Computed values

Mg₃PdAg₂ [P4/mmm] by r²SCAN → highest phonon energy ħω_max 35 meV
orthorhombic Mo₂NiB₂ by r²SCAN → highest phonon energy ħω_max 84 meV
Ni5Ga3 [Cmmm] by r²SCAN → highest phonon energy ħω_max 37 meV
Nb₃B₂ [P4/mbm] by r²SCAN → highest phonon energy ħω_max 80 meV
η-AuSn4 [Ccce] by r²SCAN → highest phonon energy ħω_max 17 meV
CaCu₂Ge₂ [I4/mmm] by r²SCAN → highest phonon energy ħω_max 30 meV
SmRh₃C [Pm-3m] by r²SCAN → highest phonon energy ħω_max 73 meV
YAl₂Ge₂ [P-3m1] by r²SCAN → highest phonon energy ħω_max 40 meV
BaIn [Cmcm] by r²SCAN → highest phonon energy ħω_max 15 meV
Pt₂Al₃ [P-3m1] by PBEsol with spin–orbit coupling → highest phonon energy ħω_max 50 meV
CaIrSi₃ [I4mm] by r²SCAN → highest phonon energy ħω_max 54 meV
SmPtAs [P63/mmc] by r²SCAN → highest phonon energy ħω_max 30 meV
ZrCu₄Zn [F-43m] by r²SCAN → highest phonon energy ħω_max 43 meV
TbAl2Si2 [P-3m1] by r²SCAN → highest phonon energy ħω_max 48 meV
Y₄PSe₂S [P2/m] by r²SCAN → highest phonon energy ħω_max 42 meV
Sr₃Ag₂In₄ [C2/m] by r²SCAN → highest phonon energy ħω_max 20 meV
Ti₃N [P6₃22] by r²SCAN → highest phonon energy ħω_max 73 meV
rock-salt YBi by PBEsol with spin–orbit coupling → highest phonon energy ħω_max 20 meV
Nb₇Ru [I4/mmm] by r²SCAN → highest phonon energy ħω_max 30 meV
La₃Ga₄Cl [I4/mcm] by r²SCAN → highest phonon energy ħω_max 33 meV
AlTi3N2 [P63/mmc] by r²SCAN → highest phonon energy ħω_max 76 meV
DyPdIn [P-62m] by r²SCAN → highest phonon energy ħω_max 23 meV
β-MoB [Cmcm] by r²SCAN → highest phonon energy ħω_max 91 meV
Ta2CrB2 [P4/mbm] by r²SCAN → highest phonon energy ħω_max 86 meV
tetragonal HfH₂ by r²SCAN → highest phonon energy ħω_max 180 meV
Dy₃SnC [Pm-3m] by r²SCAN → highest phonon energy ħω_max 65 meV
SrPtAs [P63/mmc] by r²SCAN → highest phonon energy ħω_max 28 meV
zinc-blende CdTe, CB electrons by PBEsol on HSE06 bands with spin–orbit coupling → highest phonon energy ħω_max 20 meV
HfB₁₂ [Fm-3m] by r²SCAN → highest phonon energy ħω_max 140 meV
HfTi₂O [Cmmm] by PBEsol with spin–orbit coupling → highest phonon energy ħω_max 70 meV
MgNiSi2 [P21/m] by r²SCAN → highest phonon energy ħω_max 59 meV
Ti₃GaC₂ [P6₃/mmc] by r²SCAN → highest phonon energy ħω_max 88 meV